First-principles data

TASK run on C on Si's site near the interface of SiO2 on Si(001) (model 3), 1.4 Å into the amorphous SiO2 from interface 2, at a site bonded to 4 O (remark: one site in one model; shallow levels aren't counted) finished: stable charge across the gap of Si = 0.00 e